Calculated properties

Q: What does rev-vdW-DF2 give for the reaction CH2OH* → CHOH* + H* on Si-terminated ZrSi2(021) (axes c < a < b) (remark: not checked against measurements)?
A: The reaction energy at infinite separation of the adsorbed species is 0.42 eV.

Task: estimate the r2SCAN+rVV10 result for the band of the symmetric C-H stretch of CH2 bonded to C and Ru (2 modes per cell) at the reacting site after the step O-H* + Ru(EtCp)(dmpd) → O-Ru(dmpd)* + EtCpH (dmpd = 2,4-dimethylpentadienyl) on α-cristobalite SiO2(101) with 4.9 single silanols per nm² (1.6 nm² cell) (remark: the product may have lower forms).
Answer: avg. bond length (stretching bonds) 1.090 Å and axial component of the bond's Cartesian interatomic force constant 30.9 eV/Å²